DFT results

crystal  case  functional  total spin-up minus spin-down population of the Ga atoms [electrons]  total spin-up minus spin-down population of the Ge atoms [electrons]  total spin-up minus spin-down population of the N atoms [electrons]
alpha-GaN  Ge-N pair (Ge_Ga–N_i), q = +1, S = 1/2, approximately C1 symmetry  r2SCAN on HSE06 geometries  0.04  0.02  0.93